Computed values

We ran r2SCAN+rVV10 on CsEuBr3 [Pnma, no. 62] and found that its conduction-band density-of-states effective mass is 0.23 m_0, its Nc at 300 K is 2.7e+18 per cm³, its gap to the next-higher conduction band in the same spin channel is 0.06 eV, its absolute energy difference between the majority- and minority-spin conduction band edges is 0.17 eV, its hole effective mass is 25 m_0 and its hole DOS mass mdh is 17 m_0.
When RbCoIrS3 [P2_1/m, no. 11] is calculated with r2SCAN, the conduction-band density-of-states effective mass is 9.3 m_0, the Nc at 300 K is 7.1e+20 per cm³, the gap to the next-higher conduction band in the same spin channel is 0.18 eV, the hole effective mass is 4.3 m_0, the hole DOS mass mdh is 5.6 m_0 and the effective density of states in the valence band at 300 K is 3.3e+20 per cm³.
We ran r2SCAN on geikielite (MgTiO3) [R-3, no. 148] and found that its conduction-band density-of-states effective mass is 18 m_0, its Nc at 300 K is 2e+21 per cm³, its spacing of the two lowest CBs is 0.03 eV, its hole effective mass is 4.0 m_0, its hole DOS mass mdh is 15 m_0 and its effective density of states in the valence band at 300 K is 1.5e+21 per cm³.
We ran r2SCAN on BaSeO3 [Pnma, no. 62] and found that its conduction-band density-of-states effective mass is 7.2 m_0, its Nc at 300 K is 4.8e+20 per cm³, its spacing of the two lowest CBs is 0.00 eV, its hole effective mass is 3.1 m_0, its hole DOS mass mdh is 4.6 m_0 and its effective density of states in the valence band at 300 K is 2.5e+20 per cm³.
When Ag3(AsF6)Br2 [C2/m, no. 12] is calculated with r2SCAN, the conduction-band density-of-states effective mass is 0.44 m_0, the Nc at 300 K is 7.3e+18 per cm³, the spacing of the two lowest CBs is 2.30 eV, the hole effective mass is 1.2 m_0, the hole DOS mass mdh is 1.6 m_0 and the effective density of states in the valence band at 300 K is 5e+19 per cm³.
We ran r2SCAN on Ba3ReO5Cl2 [Cmcm, no. 63] and found that its conduction-band density-of-states effective mass is 8.2 m_0, its Nc at 300 K is 5.9e+20 per cm³, its gap to the next-higher conduction band in the same spin channel is 0.00 eV, its hole effective mass is 29 m_0, its hole DOS mass mdh is 14 m_0 and its effective density of states in the valence band at 300 K is 1.3e+21 per cm³.
When RbLuBeS3 [Cmcm, no. 63] is calculated with r2SCAN, the conduction-band density-of-states effective mass is 0.73 m_0, the Nc at 300 K is 1.6e+19 per cm³, the spacing of the two lowest CBs is 0.41 eV, the hole effective mass is 0.82 m_0, the hole DOS mass mdh is 1.7 m_0 and the effective density of states in the valence band at 300 K is 5.4e+19 per cm³.
When MgSnP2O7 [P-1, no. 2] is calculated with r2SCAN, the conduction-band density-of-states effective mass is 4.0 m_0, the Nc at 300 K is 2e+20 per cm³, the spacing of the two lowest CBs is 0.51 eV, the hole effective mass is 6.2 m_0, the hole DOS mass mdh is 7.4 m_0 and the effective density of states in the valence band at 300 K is 5.1e+20 per cm³.
When ErScS3 [Pnma, no. 62] is calculated with r2SCAN, the conduction-band density-of-states effective mass is 2.0 m_0, the Nc at 300 K is 7.1e+19 per cm³, the spacing of the two lowest CBs is 0.00 eV, the hole effective mass is 0.64 m_0, the hole DOS mass mdh is 0.87 m_0 and the effective density of states in the valence band at 300 K is 2.1e+19 per cm³.
When beta-K2SO4-type Cs2ZnCl4 is calculated with r2SCAN+rVV10, the conduction-band density-of-states effective mass is 0.43 m_0, the Nc at 300 K is 7e+18 per cm³, the spacing of the two lowest CBs is 0.72 eV, the hole effective mass is 1.9 m_0, the hole DOS mass mdh is 3.3 m_0 and the effective density of states in the valence band at 300 K is 1.5e+20 per cm³.
We ran r2SCAN+U on Cr2V2OF6 [Fd-3m, no. 227] and found that its conduction-band density-of-states effective mass is 1.5 m_0, its Nc at 300 K is 4.6e+19 per cm³, its gap to the next-higher conduction band in the same spin channel is 0.71 eV, its absolute energy difference between the majority- and minority-spin conduction band edges is 1.29 eV, its hole effective mass is 38 m_0 and its hole DOS mass mdh is 19 m_0.
When RaFeIO6 [P312, no. 149] is calculated with r2SCAN, the conduction-band density-of-states effective mass is 2.3 m_0, the Nc at 300 K is 8.7e+19 per cm³, the gap to the next-higher conduction band in the same spin channel is 0.39 eV, the hole effective mass is 12 m_0, the hole DOS mass mdh is 14 m_0 and the effective density of states in the valence band at 300 K is 1.3e+21 per cm³.
When AgCrSnCl6 [P312] is calculated with r2SCAN+U+rVV10, the conduction-band density-of-states effective mass is 2.8 m_0, the Nc at 300 K is 1.2e+20 per cm³, the gap to the next-higher conduction band in the same spin channel is 0.14 eV, the hole effective mass is 1.3 m_0, the hole DOS mass mdh is 1.9 m_0 and the effective density of states in the valence band at 300 K is 6.7e+19 per cm³.
We ran r2SCAN on GdLu7O12 [I2_12_12_1, no. 24] and found that its conduction-band density-of-states effective mass is 0.36 m_0, its Nc at 300 K is 5.5e+18 per cm³, its gap to the next-higher conduction band in the same spin channel is 0.64 eV, its absolute energy difference between the majority- and minority-spin conduction band edges is 0.03 eV, its hole effective mass is 3.9 m_0 and its hole DOS mass mdh is 3.7 m_0.
When Rb3VCl7 [P4/mbm, no. 127] is calculated with r2SCAN+U+rVV10, the conduction-band density-of-states effective mass is 1.2 m_0, the Nc at 300 K is 3.1e+19 per cm³, the gap to the next-higher conduction band in the same spin channel is 0.03 eV, the absolute energy difference between the majority- and minority-spin conduction band edges is 0.91 eV, the hole effective mass is 7.1 m_0 and the hole DOS mass mdh is 6.7 m_0.
We ran r2SCAN+rVV10 on Fr5H3Br2 [C2/m, no. 12] and found that its conduction-band density-of-states effective mass is 0.99 m_0, its Nc at 300 K is 2.5e+19 per cm³, its spacing of the two lowest CBs is 0.26 eV, its hole effective mass is 4.5 m_0, its hole DOS mass mdh is 5.7 m_0 and its effective density of states in the valence band at 300 K is 3.4e+20 per cm³.
When Cs4HBrCl2 [P2/m, no. 10] is calculated with r2SCAN+rVV10, the conduction-band density-of-states effective mass is 1.0 m_0, the Nc at 300 K is 2.5e+19 per cm³, the spacing of the two lowest CBs is 0.00 eV, the hole effective mass is 13 m_0, the hole DOS mass mdh is 10 m_0 and the effective density of states in the valence band at 300 K is 8e+20 per cm³.
We ran r2SCAN on CaSO3 [Ama2, no. 40] and found that its conduction-band density-of-states effective mass is 5.0 m_0, its Nc at 300 K is 2.8e+20 per cm³, its spacing of the two lowest CBs is 0.08 eV, its hole effective mass is 2.8 m_0, its hole DOS mass mdh is 7.8 m_0 and its effective density of states in the valence band at 300 K is 5.5e+20 per cm³.
We ran r2SCAN+rVV10 on Rb2MnSiS4 [Fddd, no. 70] and found that its conduction-band density-of-states effective mass is 9.5 m_0, its Nc at 300 K is 7.4e+20 per cm³, its gap to the next-higher conduction band in the same spin channel is 0.00 eV, its hole effective mass is 9.4 m_0, its hole DOS mass mdh is 8.5 m_0 and its effective density of states in the valence band at 300 K is 6.2e+20 per cm³.
We ran r2SCAN+rVV10 on C13H10N2O8 [P-1, no. 2] and found that its conduction-band density-of-states effective mass is 9.2 m_0, its Nc at 300 K is 7e+20 per cm³, its spacing of the two lowest CBs is 0.11 eV, its hole effective mass is 22 m_0, its hole DOS mass mdh is 13 m_0 and its effective density of states in the valence band at 300 K is 1.2e+21 per cm³.
When TlBeSbCl6 [P3, no. 143] is calculated with r2SCAN+rVV10, the conduction-band density-of-states effective mass is 6.0 m_0, the Nc at 300 K is 3.7e+20 per cm³, the spacing of the two lowest CBs is 0.33 eV, the hole effective mass is 6.0 m_0, the hole DOS mass mdh is 8.7 m_0 and the effective density of states in the valence band at 300 K is 6.4e+20 per cm³.
We ran r2SCAN+rVV10 on C18H26F12HgN2P2S2 [P-1, no. 2] and found that its conduction-band density-of-states effective mass is 3.2 m_0, its Nc at 300 K is 1.5e+20 per cm³, its spacing of the two lowest CBs is 0.75 eV, its hole effective mass is 8.4 m_0, its hole DOS mass mdh is 10 m_0 and its effective density of states in the valence band at 300 K is 8.3e+20 per cm³.
We ran r2SCAN on LiCaP3O9 [P-1, no. 2] and found that its conduction-band density-of-states effective mass is 0.55 m_0, its Nc at 300 K is 1e+19 per cm³, its spacing of the two lowest CBs is 1.47 eV, its hole effective mass is 9.2 m_0, its hole DOS mass mdh is 10 m_0 and its effective density of states in the valence band at 300 K is 7.9e+20 per cm³.
We ran r2SCAN on Fr2CuH3 [C2/c, no. 15] and found that its conduction-band density-of-states effective mass is 0.70 m_0, its Nc at 300 K is 1.5e+19 per cm³, its spacing of the two lowest CBs is 1.36 eV, its hole effective mass is 2.8 m_0, its hole DOS mass mdh is 8.3 m_0 and its effective density of states in the valence band at 300 K is 6e+20 per cm³.